DFT results

| Formula | Functional | Remark | Radius of the largest sphere that contains no nucleus [Å] |
|---|---|---|---|
| the Σ11 (441)/(-2-25)[1-10] asymmetric tilt grain boundary in fcc Al | r2SCAN | a lower structure may exist | 2.24 |